compound	case	theory	remark	free energy of adsorption with harmonic vibrational contributions at 200 °C and 10 Pa [eV]	free energy of adsorption with harmonic vibrational contributions at 300 °C and 10 Pa [eV]	free energy of adsorption with harmonic vibrational contributions at 400 °C and 10 Pa [eV]
CH3N(CH3)CH2CHCH2 adsorbate on Ni2Al3(10-11), Al-terminated	-	rev-vdW-DF2	this method missed its lab check on binding energies	-1.07	-0.75	-0.44
CH3NCH2 adsorbed on the Co/Si termination of CoSi2(110)	-	r²SCAN+rVV10//rev-vdW-DF2	the same calculation in rev-vdW-DF2 missed its lab check on binding energies	-0.75	-0.49	-0.22
CH3CH2CH2N(CH3)CH3 on the Ni/Si-terminated NiSi(010) surface (b < a < c setting)	-	rev-vdW-DF2	this method missed its lab check on binding energies	0.13	0.41	0.68
CH3F/HfSi(210) (Si termination, lattice parameters b < c < a)	-	r²SCAN+rVV10//rev-vdW-DF2	the same calculation in rev-vdW-DF2 missed its lab check on binding energies	0.35	0.57	0.77
Cu(hfac)2 adsorbed on Al/Cu-terminated η2-CuAl(001) (axes b < c < a)	hfac: hexafluoroacetylacetonate	r²SCAN+rVV10//rev-vdW-DF2	the same calculation in rev-vdW-DF2 missed its lab check on binding energies	-3.93	-3.62	-3.30
CH3CH2CHCH2 adsorbed on the Rh(100) surface	-	r²SCAN+rVV10//rev-vdW-DF2	the same calculation in rev-vdW-DF2 missed its lab check on binding energies	-0.58	-0.31	-0.05
AlH2(dmap) adsorbed on Al/Cu-terminated θ-CuAl2(101)	dmap: 1-dimethylamino-2-propoxide	RPBE//rev-vdW-DF2	the same calculation in rev-vdW-DF2 missed its lab check on binding energies; a bond is so stretched that an adsorbate may be little more than its pieces	0.78	1.07	1.35
cyclo[CH2CH2CH2CH2CH2CH2CHCH] adsorbed on Ir(100)	-	r²SCAN+rVV10//rev-vdW-DF2	the same calculation in rev-vdW-DF2 missed its lab check on binding energies	-1.02	-0.73	-0.45
AlH(N(CH3)2)2 adsorbed on Al-terminated D023-ZrAl3(110)	-	optB88-vdW//rev-vdW-DF2	the same calculation in rev-vdW-DF2 missed its lab check on binding energies	-1.46	-1.14	-0.83
AlCl adsorbed on Al-terminated NiAl(100)	-	optB88-vdW//rev-vdW-DF2	the same calculation in rev-vdW-DF2 missed its lab check on binding energies	-1.45	-1.21	-0.98
PtF4 adsorbed on the Pt(111) surface	-	RPBE//rev-vdW-DF2	the same calculation in rev-vdW-DF2 missed its lab check on binding energies	-0.18	0.08	0.33